MnVO2 [R-3m] / DFT-r2SCAN / ΔHf: -2.06 eV atom⁻¹
Cd2GeO4 [I-42d] / DFT-r2SCAN / ΔHf: -1.53 eV atom⁻¹
AlNbN2 [P63/mmc] / DFT-r2SCAN / ΔHf: -1.40 eV atom⁻¹
Rb4Co2F11 [I4mm] / r2SCAN+U / ΔHf: -2.55 eV atom⁻¹